Crystal & Space group & System & Theory & Remark & Top optical phonon [cm⁻¹] \\
\hline
tetragonal CrNi$_{7}$ & P4/mmm, no. 123 & - & PET-OMat-S (machine-learned potential) & without LO-TO splitting & 283 \\
rhombohedral V$_{6}$Pt$_{7}$ & R-3m, no. 166 & - & PET-OMat-S (machine-learned potential) & without LO-TO splitting & 311 \\
orthorhombic ScTi$_{2}$In$_{3}$ & Cmmm, no. 65 & - & PET-MAD-S 1.6 (machine-learned potential) & without LO-TO splitting & 240 \\
monoclinic Sc$_{4}$PAsSb$_{2}$ & P2/m, no. 10 & - & PET-OMAD-S (machine-learned potential) & without LO-TO splitting & 298 \\
monoclinic TiNi$_{5}$ & C2/m, no. 12 & - & MEAM (force field) & without LO-TO splitting & 350 \\
tetragonal Ag$_{5}$Cu$_{4}$ & I4/mmm, no. 139 & - & PET-OMat-S (machine-learned potential) & without LO-TO splitting & 222 \\
rhombohedral ZnHfO$_{3}$ & R-3c, no. 167 & - & DFT (PBEsol) & without LO-TO splitting & 752 \\
monoclinic Y$_{3}$Ag$_{4}$Al$_{2}$ & C2/m, no. 12 & - & DFT (LDA) & without LO-TO splitting & 302 \\
tetragonal W$_{8}$Re & I4/mmm, no. 139 & - & DFT (r2SCAN) & without LO-TO splitting & 207 \\
tetragonal GdMnRuSi$_{2}$ & I-4m2, no. 119 & - & PET-OMat-S (machine-learned potential) & without LO-TO splitting & 384 \\
CaNi2Sb2 & I4/mmm & - & SevenNet-0 (machine-learned potential) & without LO-TO splitting & 182 \\
tetragonal La$_{4}$Ni$_{8}$CuAgSb$_{6}$ & I-42m, no. 121 & - & SevenNet-0 (machine-learned potential) & without LO-TO splitting & 235 \\
cubic NaSrTiNbO$_{6}$ & F-43m, no. 216 & - & BEEF-vdW & without LO-TO splitting & 848 \\
rhombohedral Na$_{3}$VTe$_{4}$ & R3m, no. 160 & - & DFT (PBEsol) & without LO-TO splitting & 278 \\
monoclinic MnWCo$_{3}$ & Cc, no. 9 & - & PET-OMat-S (machine-learned potential) & without LO-TO splitting & 277 \\
trigonal SbAlAs$_{2}$ & P3m1, no. 156 & - & MACE-MPA-0 (machine-learned potential) & without LO-TO splitting & 352 \\
orthorhombic AlB$_{4}$As$_{5}$ & Imm2, no. 44 & - & MACE-MPA-0 (machine-learned potential) & without LO-TO splitting & 495 \\
TiTaCo5Pt & Pmm2 & - & DFT (PBEsol) & without LO-TO splitting & 286 \\
PuSe & Pm-3m & - & hybrid DFT (HSE06) & doubtful; without LO-TO splitting & 109 \\
tetragonal Ca$_{2}$HfO$_{4}$ & I4/mmm, no. 139 & - & vdW-DF3-opt2 & without LO-TO splitting & 670 \\
monoclinic C$_{5}$FeS$_{5}$ & C2/c, no. 15 & under 6 GPa pressure & r²SCAN+rVV10 & without LO-TO splitting & 1437 \\
monoclinic WMo$_{2}$TaO$_{8}$ & P2/m, no. 10 & - & PET-MAD-S 1.6 (machine-learned potential) & without LO-TO splitting & 688 \\
tetragonal Lu$_{2}$CuO$_{4}$ & I4/mmm, no. 139 & - & MACE-MPA-0 (machine-learned potential) & without LO-TO splitting & 631 \\
trigonal Ga$_{2}$Al$_{4}$N$_{3}$As$_{3}$ & P3m1, no. 156 & - & PET-OMAD-S (machine-learned potential) & without LO-TO splitting & 697 \\